First-principles data

crystal  symmetry  system  theory  remark  result
4H-CSi  -  molybdenum diffusing interstitially, path: the lowest for long-range travel within one plane, charge +1  DFT (r2SCAN)  a rival form or path lies close; the supercell may bias an open shell's anisotropy; not checked against measurements  migration barrier at a hydrostatic volumetric strain of -1.5% 3.361 eV; migration barrier at a hydrostatic volumetric strain of +1.5% 3.162 eV; diffusion barrier at -2% equibiaxial strain in the (001) plane 3.264 eV; diffusion barrier at +2% equibiaxial strain in the (001) plane 3.221 eV; lowest migration barrier over all orientations with uniaxial stress along [100] giving -1% strain 3.208 eV; lowest migration barrier over all orientations with uniaxial stress along [100] giving +1% strain 3.198 eV
WC-type NTa  -  V_N-mediated O_N diffusion, path: the lowest for long-range travel within one plane  DFT-PBEsol  a rival form or path lies close; not checked against measurements  migration barrier at a hydrostatic volumetric strain of -1.5% 3.666 eV; migration barrier at a hydrostatic volumetric strain of +1.5% 3.505 eV; diffusion barrier at -2% equibiaxial strain in the (001) plane 3.773 eV; diffusion barrier at +2% equibiaxial strain in the (001) plane 3.365 eV; lowest migration barrier over all orientations with uniaxial stress along [100] giving -1% strain 3.540 eV; lowest migration barrier over all orientations with uniaxial stress along [100] giving +1% strain 3.513 eV
C  Fd-3m  Be migration by the interstitial mechanism, path: the lowest for long-range travel, charge +2  DFT (r2SCAN)  this method missed its lab check  migration barrier at a hydrostatic volumetric strain of -1.5% 1.401 eV; migration barrier at a hydrostatic volumetric strain of +1.5% 1.291 eV; diffusion barrier with -2% equibiaxial strain applied in the (001) plane (most favourable orientation) 1.478 eV; diffusion barrier with +2% equibiaxial strain applied in the (001) plane (most favourable orientation) 1.216 eV; lowest migration barrier over all orientations with uniaxial stress along [110] giving -1% strain 1.336 eV; lowest migration barrier over all orientations with uniaxial stress along [110] giving +1% strain 1.275 eV
diamond cubic Si  Fd-3m  Ni migration by the interstitial mechanism, path: the lowest for long-range travel, charge 0  DFT (r2SCAN)  a rival form or path lies close; this method missed its lab check  migration barrier at a hydrostatic volumetric strain of -1.5% 0.100 eV; migration barrier at a hydrostatic volumetric strain of +1.5% 0.175 eV; diffusion barrier with -2% equibiaxial strain applied in the (001) plane (most favourable orientation) 0.059 eV; diffusion barrier with +2% equibiaxial strain applied in the (001) plane (most favourable orientation) 0.183 eV; lowest migration barrier over all orientations with uniaxial stress along [110] giving -1% strain 0.121 eV; lowest migration barrier over all orientations with uniaxial stress along [110] giving +1% strain 0.157 eV